Calculated properties

Calculations on CaCuGe (P63/mmc) with GAM (remark: doubtful: it relaxed to a cell whose proportions differ from the given one's by over 8%) yield a calculated band gap of 0.00 eV.